Task: estimate the r2SCAN+U, at 300 K with vibrations result for CuZnW2O8 (P1).
Answer: V(300 K) from r2SCAN+U including phonons 11.16 Å³ per atom